Within HSE06, a substitutional Co dopant (Co<sub>C</sub>) in C [Fd-3m] (1 in 54) is found to have a calculated maximum gap around the Fermi energy of 3.149 eV and a calculated energy gap between occupied and unoccupied states of 0.000 eV. In experiments on undoped C (diamond II, Fd-3m), the band gap is 5.47 eV.
Within PET-OMat-S (machine-learned potential), Se substituting for S (site 3 of 4) in PtSTe [Pm] (1 in 16) (remark: doubtful: it includes the strain energy of another functional's geometry) is found to have a substitution energy of -0.16 eV.
Co<sub>3</sub>Ga<sub>4</sub> [R-3m] was studied in LDA, where its electronic density of states near the Fermi level (within about 0.2 eV) equals 0.712 states/eV per atom.
Neutral H at an interstitial site (H<sub>i</sub>) in Ca<sub>2</sub>Pt<sub>4</sub>NiGe<sub>3</sub> [P-4m2] (30-atom cell, from the pure elements) was studied in optPBE-vdW (remark: doubtful: it includes the strain energy of another functional's geometry), where its defect formation enthalpy ΔH<sub>f</sub> equals 0.16 eV.